- scheelite-type TcCsO4 (001), thickness t = 13.9 Å: AM05 CBM depth below vacuum 3.13 eV
- ZnCaSbH (11-20) (R3m, No. 160), thickness t = 8.6 Å: mBEEF CBM depth below vacuum 2.92 eV